Crystal  Symmetry  Case  Functional  Remark  Ionization energy [eV]
(110)-oriented ordered Sr0.8Ca0.2Te surface  No. 139  9.8 Å film  PBEsol  -  4.51
GaAlSb2  Pmn21  (100) surface, 4.3 Å film  HSE06  -  5.66
SiGe  C2/m  (001) surface, 20.1 Å film, hydrogen-capped  r2SCAN  doubtful: the cell's symmetry or starting geometry may have kept it from a lower structure  4.66
ZrSeTe  No. 11  nanosheet, 2 layers  r2SCAN  -  5.11
Sr2SnS3  C2/c  (001) surface, 11.9 Å film  r2SCAN  -  3.75
Li5CuO4  P-1  (100) surface, 6.6 Å film  HSE06  -  5.38
(100)-oriented wurtzite-derived Mg2SbN3 surface  -  15.4 Å film  HSE06  -  5.58
aluminum(III) oxide (Al2O3)  No. 194  (10-10) surface plane, 5.2 Å film  r2SCAN  -  6.79